Computed values

CuPt-ordered GaInSb₂ (space group No. 160), Pb incorporated on the In sublattice, substituted fraction x = 1/7 / mBJ / computed energy separation between the highest filled and lowest empty states: 0.000 eV
CdCl2 (space group R-3m), sheet, 1 layer / PBE+D3(BJ) / cleavage energy E_cl: 0.2 J/m2